First-principles data

compound, symmetry, system, method, remark, result
Zr5Zn4Ga, #123, "(110) surface plane, 4.4 Å film", DFT (PBEsol), -, mean nearest-neighbour distance 2.738 Å; z_max − z_min of the slab's atomic positions 2.512 Å; shortest interatomic contact 2.701 Å
AsNbO4, #7, "neutral O vacancy (site 2 of 4), 24-atom cell, from the pure elements", MACE-MPA-0+D3(BJ) (machine-learned potential), -, energy of formation 4.53 eV
MoAl12, #204, -, DFT (PBEsol), doubtful, electronic DOS in a window of about ±0.4 eV centered on the Fermi energy 0.320 states/eV per atom
molybdenum disilicide (MoSi2), -, "(101) slab, about 12 Å thick, with Al for the outermost Si", DFT (r2SCAN), -, electronic DOS in a window of about ±0.2 eV centered on the Fermi energy 0.694 states/eV per atom
La5As4S, I4/mmm, "(110) surface, 12.1 Å film", DFT (r2SCAN), -, surface energy σ 0.63 J m⁻²
NbMo4, #87, "Hf substitutional on Nb, 1 in 5", PET-OMAD-S (machine-learned potential), -, substitutional energy 0.01 eV
CuPtSb, #216, -, DFT (r2SCAN), -, electronic DOS in a window of about ±0.2 eV centered on the Fermi energy 0.438 states/eV per atom; mean Fermi velocity ⟨vF⟩ 9.316 10⁵ m/s
Mg2AgF5, Cmcm, "neutral F vacancy (site 1 of 3), 48-atom cell", GW (G₀W₀@r2SCAN), doubtful, computed widest gap in the density of states around EF 2.637 eV
Ta4V3Rh, #123, "Mo substitutional on Ta, 1 in 16", r2SCAN+SOC, -, electronic DOS in a window of about ±0.4 eV centered on the Fermi energy 1.016 states/eV per atom
MgY2CoO6, R-3, -, r2SCAN-L, -, largest local magnetic moment (spin contribution) 0.781 μB
TaPd5Zn4, #123, "(110) surface plane, 4.0 Å film", DFT (PBEsol), -, electronic DOS in a window of about ±0.2 eV centered on the Fermi energy 0.583 states/eV per atom
Ag2CuSnSe4, #121, -, DFT (LDA), doubtful: it includes the strain energy of another functional's geometry, E_form -0.15 eV atom⁻¹